Simulation summary

| Compound | Space group | Method | Remark | Result |
|---|---|---|---|---|
| ZrCu2Ga | Fm-3m | PET-OMAD-S (machine-learned potential) | - | bulk elastic modulus 128 GPa |
| Rh3Al2In | P4/mmm | GGA-PBEsol | without LO-TO splitting | ω_max(Γ) 384 cm⁻¹ |
| MgZn3Se3Te | Amm2 | rMS-RPBEl | - | heat of formation -0.7 eV atom⁻¹ |
| In3B2AsSb4 | R3m | r²SCAN | - | atomic volume 27 Å3/atom |